{"compound": "InGaZnO4 with an amorphous structure", "system": "O atom (bonded to 2 Ga and 1 Zn; 2.32 Å from the defect) at interstitial H (charge +1; as a hydroxyl; nearest metals Ga at 2.4 Å, Ga at 2.5 Å, Zn at 2.7 Å, Ga at 3.0 Å and Ga at 3.1 Å)", "method": "r2SCAN", "remark": "such values missed their lab check; a learned potential made the glass", "quadrupole coupling C_Q of ¹⁷O [MHz]": 5.67, "field-gradient asymmetry η": 0.26}